First-principles data

Compound, Symmetry, System, Method, Result
cubic indium phosphide, "F-43m, no. 216", "under uniaxial strain of +2.4% in the [110] direction, other dimensions fixed", PET-MAD-S 1.6 (machine-learned potential), strain energy 4.791 meV/atom; uniaxial normal stress (compression negative) 2.521 GPa
wurtzite Si0.5Ge0.5, "P63mc, no. 186", (0001) in-plane biaxial strain of -2.4%, Tersoff (force field), "strain energy 16.00 meV/atom; average in-plane normal stress (+ tensile, − compressive) -5.176 GPa"
zinc-blende aluminum arsenide, -, (001) in-plane biaxial strain of -2.25%, DFT (LDA), "strain energy 8.517 meV/atom; average in-plane normal stress (+ tensile, − compressive) -2.790 GPa"
ordered Cd0.5Zn0.5Se, "P-4m2, no. 115", "under uniaxial strain of -3% in the [001] direction, other dimensions fixed", PET-OMAD-S (machine-learned potential), strain energy 5.452 meV/atom; uniaxial normal stress (compression negative) -2.348 GPa
half-Heusler ScNiSb, -, (111) in-plane biaxial strain of -0.5%, PET-OMat-S (machine-learned potential), "strain energy 0.645 meV/atom; average in-plane normal stress (+ tensile, − compressive) -1.110 GPa"
NaN3, R-3m, -0.8% biaxial strain in the (0001) plane, r2SCAN+rVV10, "strain energy 0.340 meV/atom; average in-plane normal stress (+ tensile, − compressive) -0.409 GPa"
zinc-blende aluminum phosphide, "F-43m, no. 216", (110) in-plane biaxial strain of -1.6%, DFT (LDA), "strain energy 5.896 meV/atom; average in-plane normal stress (+ tensile, − compressive) -2.975 GPa"
antifluorite Rb2Se, Fm-3m, -2.25% biaxial strain in the (001) plane, PET-OMat-S+D3(BJ) (machine-learned potential), "strain energy 3.673 meV/atom; average in-plane normal stress (+ tensile, − compressive) -0.633 GPa"
cubic potassium tantalate, -, (001) in-plane biaxial strain of +0.75%, PET-MAD-S 1.6 (machine-learned potential), "strain energy 1.897 meV/atom; average in-plane normal stress (+ tensile, − compressive) 3.158 GPa"
Al2NP, R3m, -0.8% biaxial strain in the (0001) plane, vdW-DF-C09, "strain energy 1.234 meV/atom; average in-plane normal stress (+ tensile, − compressive) -1.571 GPa"
rock-salt strontium sulfide, -, under uniaxial strain of +1.2% in the [111] direction, PET-OMAD-S (machine-learned potential), strain energy 0.710 meV/atom; uniaxial normal stress (compression negative) 0.744 GPa
B2 MgAg, "Pm-3m, no. 221", (001) in-plane biaxial strain of +3%, PET-MAD-S 1.6 (machine-learned potential), "strain energy 5.805 meV/atom; average in-plane normal stress (+ tensile, − compressive) 1.864 GPa"
B3 zinc oxide, -, under uniaxial strain of -1.2% in the [110] direction, MACE-MPA-0 (machine-learned potential), strain energy 0.661 meV/atom; uniaxial normal stress (compression negative) -1.419 GPa
NiSi3P4, "I-42m, no. 121", "+2% equibiaxial strain in (001), other strain components zero", DFT (r2SCAN), "strain energy 10.71 meV/atom; average in-plane normal stress (+ tensile, − compressive) 4.825 GPa"
zinc-blende gallium arsenide, -, "under uniaxial strain of -1.5% in the [110] direction, other dimensions fixed", DFT (r2SCAN), strain energy 2.479 meV/atom; uniaxial normal stress (compression negative) -2.237 GPa
ordered Ga0.5Al0.5N, "P3m1, no. 156", "+2.4% equibiaxial strain in (0001), other strain components zero", PET-OMat-S (machine-learned potential), "strain energy 17.63 meV/atom; average in-plane normal stress (+ tensile, − compressive) 9.995 GPa"
zinc-blende ZnTe, -, (001) in-plane biaxial strain of +1.5%, PET-OMAD-S (machine-learned potential), "strain energy 2.381 meV/atom; average in-plane normal stress (+ tensile, − compressive) 0.900 GPa"
PbTiO3 (lead titanate), "P4mm, no. 99", "+2.25% equibiaxial strain in (001), other strain components zero", DFT (PBEsol), "strain energy 12.62 meV/atom; average in-plane normal stress (+ tensile, − compressive) 6.966 GPa"
RbO3Br, "R3m, no. 160", (0001) in-plane biaxial strain of +1%, DFT (PBEsol), "strain energy 0.299 meV/atom; average in-plane normal stress (+ tensile, − compressive) 0.441 GPa"
Al2BP3, "I-4m2, no. 119", under uniaxial strain of -1% in the [100] direction, PET-OMat-S (machine-learned potential), strain energy 0.933 meV/atom; uniaxial normal stress (compression negative) -1.650 GPa
cubic rhenium trioxide, -, (001) in-plane biaxial strain of -2.4%, PET-OMat-S (machine-learned potential), "strain energy 33.83 meV/atom; average in-plane normal stress (+ tensile, − compressive) -17.68 GPa"
fluorite ceria, -, (001) in-plane biaxial strain of +1.5%, WC, "strain energy 6.924 meV/atom; average in-plane normal stress (+ tensile, − compressive) 5.732 GPa; hole effective mass m_h* harmonically averaged over directions 1.459 m_0"
AlB2-type magnesium diboride, -, "-2.4% equibiaxial strain in (11-20), other strain components zero", PET-OMat-S (machine-learned potential), "strain energy 15.05 meV/atom; average in-plane normal stress (+ tensile, − compressive) -10.63 GPa"
rhombohedral aluminum carbide, -, under uniaxial strain of +1.5% in the [0001] direction, PET-OMat-S (machine-learned potential), strain energy 2.631 meV/atom; uniaxial normal stress (compression negative) 4.836 GPa
wurtzite zinc sulfide, -, (0001) in-plane biaxial strain of +1%, Stillinger-Weber (force field), "strain energy 1.140 meV/atom; average in-plane normal stress (+ tensile, − compressive) 0.916 GPa"
ordered Mg0.5Zn0.5O, "P4/mmm, no. 123", sheared by +4.5% between the [001] and [100] axes, PET-MAD-S 1.6 (machine-learned potential), strain energy 7.092 meV/atom; shear stress component 5.280 GPa
NaYSe2, R-3m, -0.8% biaxial strain in the (0001) plane, revPBE, "strain energy 1.014 meV/atom; average in-plane normal stress (+ tensile, − compressive) -0.745 GPa"
wurtzite gallium nitride, "P63mc, no. 186", "-3% equibiaxial strain in (0001), other strain components zero", DFT (PBEsol), strain energy 34.91 meV/atom
fcc titanium, -, (111) in-plane biaxial strain of -0.8%, MEAM (force field), "strain energy 1.539 meV/atom; average in-plane normal stress (+ tensile, − compressive) -1.774 GPa"
ZnGeN2 (zinc germanium nitride), "R-3m, no. 166", (0001) in-plane biaxial strain of -2.4%, RPBE, "strain energy 18.41 meV/atom; average in-plane normal stress (+ tensile, − compressive) -12.48 GPa"
Ge5Si, "P3m1, no. 156", (11-20) in-plane biaxial strain of +1.5%, PET-OMAD-S (machine-learned potential), "strain energy 4.582 meV/atom; average in-plane normal stress (+ tensile, − compressive) 2.137 GPa"
ScAlN2, R-3m, -1.6% biaxial strain in the (0001) plane, SevenNet-l3i5 (machine-learned potential), "strain energy 7.768 meV/atom; average in-plane normal stress (+ tensile, − compressive) -8.012 GPa"